low-density amorphous InGaZnO4 (5.24 g/cm³), Zn atom (bonded to 3 O and 1 H; to 4 O without the defect; 1.82 Å from the defect) at an O vacancy holding one H (charge -1; as H on metal; the missing O was bonded to 2 In, 1 Ga and 1 Zn; nearest metals Zn at 1.8 Å, Ga at 1.9 Å, In at 2.0 Å, In at 2.6 Å and In at 3.8 Å) / LAK on r2SCAN geometries (remark: such values missed their lab check; a learned potential made the glass; it may ionize in a larger cell; metals trap two of the electrons, and in HSE06 such forms are almost never as stable as charge +1) / quadrupole coupling C_Q of ⁶⁷Zn 28.9 MHz